DFT results

tetragonal (P42/nmc) ZrO2 with In on 12.5% of the cation sites and Nb on 12.5% of the cation sites, stress-free, one quasi-random Zr24In4Nb4O64 cell; r²SCAN+rVV10; V per cation: 33.83 Å^3